Crystal	Space group	System	Method	Result
Hf6PtAl2	P-62m	-	r²SCAN	elongation of the Wulff shape 1; flatness of the crystal's equilibrium form 1.034; fraction of the Wulff shape covered by the predominant {hkl} family 48 %; mean surface energy of the equilibrium morphology 2.02 J/m^2; formation energy of a 5 nm nanoparticle -0.203 eV atom⁻¹; equilibrium crystal shape (ECS) sphericity Ψ 0.96
ScCu6Si2	P4/mmm	(103) surface	r²SCAN	γ_surf 1.53 J/m^2